Computed values

PBEsol ΔSCF on HSE06 geometries gives a Si atom (bonded to 1 O at 1.64 Å, 1 Cl at 2.04 Å and 2 Si at 2.36 to 2.37 Å; bonded to the added Cl; 0.5 Å into the Si from the Si/SiO2 interface at the channel's lower face) at a Si dangling bond (backed by two Si and one O) with added Cl (charge 0; 0.4 Å into the amorphous SiO2 from the Si/SiO2 interface at the channel's lower face) in a stack of La-doped HfO2/SiO2 on Si(001) (remark: atoms' shifts narrowly missed their lab check; one small model of the interface; the frozen core made Si's shifts 12% too large in test molecules) a binding-energy shift of the Si 2p photoemission line from its mean position in the defect-free Si interior of 1.60 eV, an initial-state component of the Si 2p binding-energy shift, referenced to the average peak position inside the pristine silicon of 1.05 eV and a screening contribution to the Si 2p binding-energy shift with respect to the average inside the silicon without the defect of 0.55 eV.
PBEsol ΔSCF on HSE06 geometries gives a Si atom (bonded to 3 Si at 2.34 to 2.36 Å and 1 Ge at 2.37 Å; 4.9 Å from the defect's centre; 7.6 Å into the Si0.75Ge0.25 from the interface) at interstitial H (charge +1; 6.8 Å into the Si0.75Ge0.25 from the interface) in a stack of SiO2 on Si0.75Ge0.25(001) strained to Si (remark: atoms' shifts narrowly missed their lab check; one small model of the interface; the alloy is an ordered stand-in; the frozen core made Si's shifts 12% too large in test molecules) a Si 2p binding energy shift with respect to the same atom without the defect of 0.21 eV, a ΔE_B^initial(Si 2p) vs. the same atom without the defect of 0.22 eV and a screening part of the defect-induced Si 2p core-level shift (same atom, with vs. without the defect) of -0.01 eV.
PBEsol ΔSCF on HSE06 geometries predicts that a Si atom (bonded to 1 O at 1.68 Å and 3 Si at 2.36 to 2.38 Å; 1.9 Å from the defect's centre; 2.6 Å into the Si from the interface) at a regular Si-Si bond with added Cl (charge 0; spin moment 1 μB; 1.0 Å into the Si from the interface) in a stack of SiO₂ film on the Si(001) substrate in model 2 (remark: atoms' shifts narrowly missed their lab check; one small model of the interface; the mean of any spin-split line; the named bond stays whole, and another breaks; the frozen core made Si's shifts 12% too large in test molecules) has a binding-energy shift of the Si 2p photoemission line from its mean position in the defect-free Si interior of 0.95 eV.
PBEsol ΔSCF on r2SCAN geometries predicts that Si on Sb's site next to a vacancy of Sb in zinc-blende GaSb (space group F-43m) (charge 0, atom: Si with 4 Ga at 2.39 to 2.45 Å, part of the defect) (remark: such values missed their lab check; one k-point can split like atoms by about 0.3 eV; the frozen core may make Si's shifts 10 to 20% too large) has a Si 2p XPS chemical shift vs. Si on the Sb site (q = -1) of 0.26 eV.
HSE06 ΔSCF predicts that a Si atom (bonded to 2 O at 1.56 to 1.65 Å, 1 H at 1.81 Å and 1 C at 1.82 Å; 2.2 Å from the defect's centre; 0.8 Å into the amorphous SiO2 from the interface) at an O vacancy (charge +2; 0.6 Å into the amorphous SiO2 from the interface) in a stack of SiO₂ on (11-20) 4H-SiC (remark: atoms' shifts narrowly missed their lab check; one small model of the interface; the frozen core made Si's shifts 12% too large in test molecules) has a Si 2p binding energy shift with respect to the same atom without the defect of 1.74 eV.
PBEsol ΔSCF on HSE06 geometries predicts that a Si atom (bonded to 4 Si at 2.34 to 2.35 Å; 2.7 Å from the defect's centre; 7.1 Å into the Si from the Si/SiO2 interface at the channel's lower face) at interstitial H (charge -1; 7.4 Å into the Si from the Si/SiO2 interface at the channel's lower face) in a stack of film of Hf₀.₅Zr₀.₅O₂ on SiO₂-covered Si(001) (remark: atoms' shifts narrowly missed their lab check; one small model of the interface; the frozen core made Si's shifts 12% too large in test molecules) has a binding-energy shift of the Si 2p photoemission line from its mean position in the defect-free Si interior of -0.35 eV, an initial-state component of the Si 2p binding-energy shift, referenced to the average peak position inside the pristine silicon of -0.31 eV and a screening contribution to the Si 2p binding-energy shift with respect to the average inside the silicon without the defect of -0.04 eV.
HSE06 ΔSCF predicts that a Si atom (bonded to 4 Si at 2.36 to 2.37 Å; 2.9 Å from the defect's centre; 2.0 Å into the Si from the interface) at interstitial H (charge -1; 1.9 Å into the Si from the interface) in a stack of pseudomorphic Si on Si0.75Ge0.25(001) (remark: atoms' shifts narrowly missed their lab check; one small model of the interface; the frozen core made Si's shifts 12% too large in test molecules) has a Si 2p binding energy shift with respect to the same atom without the defect of -0.30 eV.
r2SCAN ΔSCF on HSE06 geometries gives a Si atom (bonded to 4 O at 1.60 to 1.64 Å; 3.1 Å from the defect's centre; 4.9 Å into the amorphous SiO2 from the interface) at an O vacancy (charge +2; 3.1 Å into the amorphous SiO2 from the interface) in a stack of bilayer of a-Al₂O₃ on top of a-SiO₂ (remark: atoms' shifts narrowly missed their lab check; one small model of the interface; atoms move off their sites; the frozen core made Si's shifts 12% too large in test molecules; not converged with the cell's size) a Si 2p binding energy shift relative to the average inside the defect-free amorphous SiO₂ of 1.01 eV.